First-principles data

orthorhombic Mg3H4O(041) slab (space group Cmcm) / r²SCAN+rVV10 / surface energy 0.67 J/m²
cubic Cs8SnSb4 (space group Fd-3m), temperature: 300 / Boltzmann equation in PET-MAD, on a structure that the potential relaxed and DFT didn't / share of the lattice thermal conductivity that is tunnelling between modes at 300 K by the Boltzmann equation in a learned potential 20.00 % / share of the heat-carrying phonons' scattering that is by four-phonon collisions at 300 K by the Boltzmann equation in a learned potential 7.0 % / free path beyond which half of the heat is carried at 300 K by the Boltzmann equation in a learned potential 29.2 nm / lattice thermal conductivity along a at 300 K by the Boltzmann equation in a learned potential 0.38 W/(m K) / lattice thermal conductivity along b at 300 K by the Boltzmann equation in a learned potential 0.38 W/(m K) / lattice thermal conductivity along c at 300 K by the Boltzmann equation in a learned potential 0.38 W/(m K)
monoclinic Ti3Be7Si2 (space group C2) / r²SCAN / shear modulus 145 GPa / Young's modulus 327 GPa
orthorhombic yttrium oxide fluoride (space group Pbca), temperature: 300 / Boltzmann equation in r²SCAN / mean lattice thermal conductivity in r2SCAN at 300 K 5.61 W/(m K) / lattice thermal conductivity in its worst direction at 300 K by the Boltzmann equation in r2SCAN 4.10 W/(m K) / ratio of the best direction's lattice thermal conductivity to the worst's at 300 K by the Boltzmann equation in r2SCAN 1.64 / mean width of the phonons, as a share of their frequency, in r2SCAN at 300 K 2.3 % / share of the lattice thermal conductivity that is tunnelling between modes at 300 K by the Boltzmann equation in r2SCAN 8.59 %
rhombohedral Al2Ti2GeO9 (space group R-3c) / r²SCAN / formation energy -2.90 eV per atom
trigonal LiAlMo2N4 (space group P-3m1) / r²SCAN / volume 9.2 Å³ per atom
MgBe2H6 (space group P-31m) / r²SCAN / volume 6.8 Å³ per atom
orthorhombic barium gallate (space group Pna21) / r²SCANh / calculated least direct gap 4.62 eV / density 5.26 g/cm³ / energy above competing phases 6 meV/atom